Ca4RhPd3 (P4/mmm), neutral Ca vacancy, 32-atom cell by v2-sregTM => density of states within about 0.4 eV of the Fermi level 0.413 states/eV per atom
tetragonal Co2VGe2 (I4/mmm) by DFT-r2SCAN => density of states within about 0.4 eV of the Fermi level 0.882 states/eV per atom, spin polarisation near the Fermi level 1.54 %, largest spin moment on one atom 2.296 μB
hexagonal VCoSi (P-62m), neutral missing silicon atom (Va_Si) (next to 3 Co and 6 V), 27-atom simulation cell by mBEEF => density of states within about 0.4 eV of the Fermi level 0.703 states/eV per atom, spin polarisation near the Fermi level 18.61 %, net spin moment of the cell 9.381 μB, largest spin moment on one atom 1.254 μB
YMn4Al8 (I4/mmm) by DFT-HSE06 => density of states within about 0.4 eV of the Fermi level 0.326 states/eV per atom
MgZrPdAg (F-43m), neutral Ag-on-Zr antisite, 32-atom cell by MS-PBEl => density of states within about 0.4 eV of the Fermi level 0.604 states/eV per atom
monoclinic Mg2ScCu (C2/m) by DFT-PBEsol => density of states within about 0.4 eV of the Fermi level 0.676 states/eV per atom
orthorhombic Mn3AlB4 (Pmmm), neutral missing aluminum atom (VAl), 32-atom simulation cell by WC => density of states within about 0.4 eV of the Fermi level 0.529 states/eV per atom, spin polarisation near the Fermi level 14.57 %, net spin moment of the cell 7.746 μB, largest spin moment on one atom 1.488 μB
tetragonal CaNi4AsP2 (P4/mmm), substitutional sulfur impurity at the phosphorus site (SP), on 1 of 8 sublattice sites by DFT-PBEsol => density of states within about 0.4 eV of the Fermi level 0.627 states/eV per atom
cubic V3W5 (Im-3m), substitutional zirconium impurity at the tungsten site (Zr_W) (next to 8 W), on 1 of 20 sublattice sites by DFT-r2SCAN => density of states within about 0.4 eV of the Fermi level 0.724 states/eV per atom
monoclinic Ge7Si2C3 (Cm), neutral missing silicon atom (VSi) (site 2 of 2), 36-atom simulation cell by DFT-r2SCAN => density of states within about 0.4 eV of the Fermi level 0.132 states/eV per atom
AlB2-type zirconium boride by DFT-PBEsol => density of states within about 0.4 eV of the Fermi level 0.104 states/eV per atom
BaSi2 (C2/m), Ge substituting for Si (site 2 of 2), 1 in 16 by optB88-vdW (remark: doubtful: the average over energy may be far from the value at the Fermi level itself, and can even change the other way) => density of states within about 0.4 eV of the Fermi level 0.392 states/eV per atom